Simulation summary

crystal  symmetry  system  method  remark  hole conductivity effective mass (directional harmonic mean) [m0]
Ga1 In1 S3  Cmc2_1  +2.4% (010) biaxial strain  r2SCAN+rVV10  doubtful  0.801